With RPBE//r2SCAN+rVV10, we obtain for the reaction Zn* + 2 F* + CH3CN(g) → Zn vacancy + ZnF2(CH3CN)(g) at a top Zn atom (originally bonded to 4 F and 1 O) on fluorinated wurtzite ZnO (10-10) surface with an F coverage of 11.9 nm⁻² (1.34 nm² cell) (remark: not checked against measurements; the surface is metastable, as it has a lower form) a total reaction energy per atom removed of 1.02 eV.

Calculations on the reaction Al* + 3 F* + SiH4(g) → Al vacancy + AlHF2(g) + SiH3F(g) at a top Al atom (originally bonded to 3 O and 3 F) on fluorinated (0001)-oriented alpha-phase Al2O3, fluorine areal density 15.3×10¹⁴ cm⁻² (1.37 nm² cell) with RPBE//r2SCAN+rVV10 (remark: r2SCAN+rVV10 missed its lab check on which materials etch) yield a total reaction energy per atom removed of 2.90 eV.

With RPBE//r2SCAN+rVV10, we obtain for the reaction Sn* + 4 F* + 4 HCl(g) → Sn vacancy + SnCl4(g) + 4 HF(g) at a top Sn atom (originally bonded to 5 O and 1 F) on fluorinated rutile SnO2(110) surface with F coverage of 9.3 nm⁻² (1.29 nm² cell) (remark: r2SCAN+rVV10 missed its lab check on which materials etch; sensitive to the slab's thickness; the last uptake includes an O atom's return to its site) a total reaction energy per atom removed of 1.31 eV.

Calculations on the etch reaction ZrF4(s) + 2 CH4(g) → ZrF2(CH3)2(g) + 2 HF(g) of ZrF4 in its bulk form (C2/c) with RPBE//r2SCAN+rVV10 (remark: only r2SCAN+rVV10 has a lab check's verdict) yield a total reaction energy per atom removed of 5.12 eV.

Calculations on the reaction Sc* + 3 F* + Hacac(g) → Sc vacancy + ScF2(acac)(g) + HF(g) at a top Sc atom (originally bonded to 6 F) on sixfold-coordinated site on ScF3(100) (1.62 nm² cell) with r2SCAN+rVV10 (remark: this method missed its lab check on which materials etch; includes a rearrangement of the surface; the vacancy's form may be peculiar to r2SCAN+rVV10) yield a total reaction energy per atom removed of 3.66 eV.

Calculations on the etch reaction CuCl2(s) + DME(g) → CuCl2(DME)(g) (DME = 1,2-dimethoxyethane) of CuCl2 in its bulk form (C2/m) with RPBE//r2SCAN+rVV10 (remark: only r2SCAN+rVV10 has a lab check's verdict) yield a total reaction energy per atom removed of 0.30 eV.

With r2SCAN+rVV10, we obtain for the etch reaction LaCl3(s) + 2 Hhfac(g) → LaCl(hfac)2(g) + 2 HCl(g) of bulk LaCl3 (P63/m) a total reaction energy per atom removed of 2.49 eV.

With ωB97M-V//r2SCAN+rVV10, we obtain for the reaction Ga* + 3 F* + 3 CH3OH(g) → Ga vacancy + Ga(OCH3)3(g) + 3 HF(g) at a top Ga atom (originally bonded to 5 F) on 5-fold site on the GaF3(01-12) surface (2.01 nm² cell) (remark: r2SCAN+rVV10 missed its lab check on which materials etch) a total reaction energy per atom removed of 5.34 eV.